Computed values

Formula & Symmetry & System & Functional & Remark & Result \\
\hline
a-SiO$_2$ with 4.1 F atoms/nm² & - & etch step (*O)SiF3 + FNO(g) → *ONO + SiF4(g) (FNO breaking the last Si-O back bond; once the site has reacted with 2 HF), reacting Si initially has nearest neighbors F at 1.56, 1.57 and 1.57 Å and O at 1.60 Å and loses its bond to the one at 1.60 Å, 1.45 nm² cell & HSE06-D3(BJ)//r²SCAN+rVV10 & r2SCAN+rVV10 missed its lab check on barriers; a better way to the gas may need less; a lower path may exist; one patch of a glass that a learned potential made; one site of one small amorphous model; the surface is metastable, as it has a lower form & max(E$_{later}$ − E$_{earlier}$) over all pairs of states on the reaction pathway, desorption included 0.73 eV \\
B diffusion toward the bulk at the Al-terminated NiAl(100) surface & - & 1.5 × 10¹⁴ B atoms/cm², migration from the most favorable site no deeper than 2.15 Å to the most favorable one 2.15–4.3 Å deep & r²SCAN+rVV10 on rescaled rev-vdW-DF2 geometries & not checked against measurements; a host atom moved far off its site; metastable, as a structure with a displaced host atom lies lower; run without spin, though it may be magnetic; a lower route may have been missed & overall ΔE‡ (no ZPE correction) 0.93 eV \\
Al(CH$_3$)$_2$Cl* on Al/Cu-terminated θ-CuAl$_2$(101) & - & - & RPBE//rev-vdW-DF2 & the same calculation in rev-vdW-DF2 missed its lab check & adsorption energy, with more negative values meaning stronger binding -0.47 eV; E$_f$ (vs. Al(s), CH$_4$(g), HCl(g), H$_2$(g)) -0.22 eV \\
zircon-type HfSiO$_4$ & - & $\mathrm{Al_{Si}}$-$\mathrm{V_{O}}$, charge 0, spin 1/2, about Cs symmetry, nucleus: Al with 3 O at 1.72 Å, part of the defect and with the most spin & HSE06 & the isotropic part lacks core polarization & ²⁷Al isotropic hyperfine coupling constant 320 MHz; ²⁷Al anisotropic hyperfine constant b (A∥ = a + 2b) 26.7 MHz \\
α-AlF3(01-12) at its fivefold site & - & ligand transfer F* + GeCl4 → Cl* + GeFCl3, which hands Cl to a top Al atom (originally bonded to 5 F), 1.92 nm² cell & RPBE//r²SCAN+rVV10 & not checked against measurements & energy of the lowest-energy bound state located relative to the separated reactants 0.17 eV \\
SiH$_2$Br$_2$* → SiH$_2$Br* + Br* on the Mo/Si-terminated (110) surface of tetragonal MoSi$_2$ & - & - & r²SCAN+rVV10//rev-vdW-DF2 & not checked against measurements & surface reaction energy ΔE, each adsorbate in its own cell -0.19 eV \\
a-InGaZnO$_4$ terminated by OH at an areal density of 6.9 nm⁻² & - & band of the bend of OH bonded to two Zn (the higher in wavenumber of 2 such; one mode per cell) at the reacting site after the step O-H* + SiH3(NiPr2) → O-SiH3* + HNiPr2, slab model with a cell area of 1.2 nm² & PBEsol & not checked against measurements; one small patch, and a learned potential made the glass; the product may have lower forms; rough, from few k-points & infrared intensity per cell, sum of the two in-plane polarizations 210 km/mol \\
the aqueous cleavage of the Y-O bond of Y(OH)F(H2O)-OY(OH)2(H2O) (a cluster model of Y2O3) by acid hydrolysis with H3O⁺ & - & 3 further explicit waters, etchant at 1 mol/L, hydrolysis & PBE0-D3(BJ)/SMD//B3LYP-D4 & this method missed its lab check; includes the metal's uptake of water; the metal may hold too few waters; forms with a further bridge, which can be much lower, were left out & ΔG of the reactant complex vs. separated reactants (25 °C) -114.9 kJ/mol; G(TS) − ΣG(isolated reactants) for Y–O bond cleavage at 25 °C -74.6 kJ/mol; Gibbs free energy of the product complex relative to the separated reactants at 25 °C -91.4 kJ/mol \\
the reaction O3* → O2* + O* on Rh(211) precovered with 1.7 (MeCp) per nm² & - & 1.78 nm² cell & harmonic transition-state theory on rev-vdW-DF2 & this method missed its lab check on clean surfaces' barriers; the layer has a lower arrangement that the search missed; no saddle was found on the path & common logarithm of the reaction probability per surface collision from the gas phase at 300 °C, layer blocking not included 0.0 \\
the aqueous cleavage of the Si-F bond of Si(OH)3-F by OH⁻ & - & 4 further explicit waters, etchant at 1 mol/L, associative path & PBE0-D3(BJ)/SMD//B3LYP-D4 & this method missed its lab check; the change with temperature is unreliable & log10 of the per-bond transition state theory rate in s⁻¹ at 80 °C in 1 M etchant 5.8 \\
shorted thin-film capacitor of wurtzite-structured Ga$_{0.67}$Sc$_{0.33}$N(0001) with Ni-terminated NiAl(001) as top and bottom electrodes & - & 8 cation monolayers, alloy ordered with zigzag chains of the minor cation, misfit taken up by straining the CsCl-type NiAl, atomically abrupt interfaces, no domain walls & LDA on r²SCAN+rVV10 geometries & the same calculation in r2SCAN+rVV10 missed its lab check; includes any change in the interface's bonding & change in electron Schottky barrier height on polarization reversal (P away from minus toward the electrode) 0.40 eV \\
amorphous indium gallium oxide with an atomic In:Ga ratio of 2:1 & - & O atom (bonded to 3 In and 1 Ga; 3.33 Å from the defect) at interstitial H (charge -1; as H on metal; nearest metals Ga at 1.7 Å, In at 1.9 Å, Ga at 3.0 Å, In at 3.2 Å and In at 3.4 Å) & r2SCAN & not checked against measurements; a learned potential made the glass; the structure isn't a minimum in HSE06; usually not the lowest form at this charge; without the cell's charged background, about 0.2 eV higher per unit of positive charge; with the core hole its sign may differ & initial-state O 1s binding energy relative to the average for oxygen in the defect-free film 0.10 eV; ΔE$_B$(O 1s, initial state) with respect to the same site in the defect-free cell -0.22 eV \\
wurtzite AlN & P6$_3$mc, #186 & $\mathrm{Mn_{Al}}$, charge +1, spin 3/2, about Cs symmetry, nucleus: Al with 4 N at 1.87 to 1.94 Å, 3.05 Å from the atom with the most spin, mean of 2 alike & DD-PBE0 on HSE06 geometries & the isotropic part lacks core polarization & ²⁷Al isotropic hyperfine coupling constant 3.60 MHz; ²⁷Al anisotropic hyperfine constant b (A∥ = a + 2b) 0.81 MHz \\
interface model 3 of SiO$_2$ on Si(001) & - & Si dangling bond (backed by three Si, a centre of the Pb family) with added Br near the interface, 0.9 Å on the silicon side of interface no. 1 & HISS & one site in one model; the site was built around H, so may be tight; a lower structure may be missing; not checked against measurements & energy of passivation with Br$_2$ molecules as the source or sink of atoms (E$_F$ midway between the Si VBM and CBM, negative if exothermic) -2.14 eV; passivation energy with HBr, releasing 1/2 H$_2$ (negative if exothermic, Fermi level at Si midgap) -1.57 eV \\
aqueous conversion of [La(SO4)(H2O)8]⁺ (capped square antiprismatic, singlet, ligand bound by 1 sulfuryl O) to [La(SO4)(H2O)7]⁺ (capped square antiprismatic, singlet, ligand bound by 2 sulfuryl O) & - & balanced by liquid water; ligand, in any protonation state: sulfate & ωB97M-V/SMD//B3LYP-D4 with 12 explicit outer waters and a learned potential's vibrations & not checked against measurements; unsure by about 10 kJ/mol & ΔG° at 25 °C 10.0 kJ/mol \\
wurtzite GaN & P63mc & Ir on Ga's site, charge -1, spin 3/2, about C3v symmetry, nucleus: N with 3 Ga at 1.90 to 1.91 Å and 1 Ir at 2.14 Å, 2.14 Å from the atom with the most spin, mean of 3 alike & r²SCAN on HSE06 geometries & in a test radical the isotropic part was over 25% off the all-electron value & isotropic ¹⁴N hfcc 10.0 MHz; ¹⁴N anisotropic hyperfine constant b (A∥ = a + 2b) 1.49 MHz \\
amorphous gallium zinc oxide with an atomic Ga:Zn ratio of 1:1 & - & O atom (bonded to 1 Ga and 2 Zn; 3.56 Å from the defect) at interstitial H (charge -1; as a hydroxyl; nearest metals Ga at 2.3 Å, Zn at 2.4 Å, Zn at 2.6 Å, Zn at 2.7 Å and Zn at 2.9 Å) & HSE06 on r²SCAN geometries & such values missed their lab check; a learned potential made the glass; metals trap two of the electrons & ¹⁷O quadrupole coupling constant (C_Q) 3.64 MHz \\
diamond-cubic Ge & Fd$\bar{3}$m, #227 & $\mathrm{Al_{Ge}}$-$\mathrm{Sb_{Ge}}$, at the measured lattice, charge 0, C3v symmetry, local vibrational mode: the highest of 2, 2-fold degenerate & r2SCAN & - & harmonic wavenumber 392 cm⁻¹; harmonic wavenumber for a supercell of 64 lattice sites with single-k-point sampling 397 cm⁻¹ \\
bare C54-TiSi2(001) & - & O atom (bonded to C, and to Ti of the surface) of intact adsorbed Mo(CO)6, coverage 0.64 per nm² & RPBE ΔSCF on r²SCAN+rVV10 geometries & not checked against measurements; the thin slab distorts; the surface is metastable, as it has a lower form; at best metastable, as a reacted form is lower & O 1s XPS chemical shift (work function of the adsorbate-free surface added) from O bound to C in gas-phase molybdenum hexacarbonyl -3.62 eV \\
wurtzite ZnO & P63mc & Ag on Zn's site next to a vacancy of Zn, net spin 1 μB at charge -2 and 0 μB at charge -3 & DD-r²SCAN & the pair isn't bound at some charges; such values missed their lab check & full width at half maximum of the emission band at 0 K for hole capture at charge -3 0.35 eV \\
hydroxylated monoclinic ZrO$_2$($\bar{1}$11) with 4.5 bridging OH per nm² & - & ordered monolayer of the silanetriol C10H7F17O3Si (O-H* + R-Si(OH)3 → O-Si(OH)2R* + H2O, R = 1H,1H,2H,2H-perfluorodecyl), molecules packed at 2.25 per nm², 1 to a cell & rev-vdW-DF2 & the silanes aren't cross-linked; protons moved, so the layer isn't quite the equation's product; includes a rearrangement of the surface & no. of gauche bonds in tails 0 per cell; average number of bonds to the surface 2 per molecule; length of the bond between the molecule's silicon atom and the surface oxygen atom 1.64 angstrom; length of the bond between the molecule's oxygen atom and the surface zirconium atom 2.20 angstrom \\
one P atom on free-standing monolayer 1H-WSe$_2$ lacking two Se atoms, one from each face and as near each other as possible & - & at its landing site & RPBE-D3(0) on r²SCAN+rVV10 geometries & - & total spin magnetic moment 1 μB \\
interstitial H near the GeO$_2$/Ge(001) interface & - & depth of 5.0 Å in amorphous GeO$_2$ from interface 1, 1 O neighbor(s) in charge state +1, 1 O neighbor(s) in charge state -1 & TASK & one site in one model; a metastable level in HSE06; the H stays a proton, with its electrons on the stack's own atoms; not converged with the cell's size; its depth differs with its charge; the same calculation in HSE06 missed its lab check & thermodynamic charge-state transition energy (+1/0) from the top of the germanium valence band 0.04 eV \\
SrO & Fm$\bar{3}$m, #225 & cleavage fracture on (211) planes, cleaved with a step, in-plane cell dimensions 7.30 × 8.94 Å & HSE06 on r²SCAN geometries & not checked against measurements; may depend on the slab's thickness & relaxed W$_{sep}$ (two-surface total, lowest-energy r2SCAN geometry found) 2.41 J/m2 \\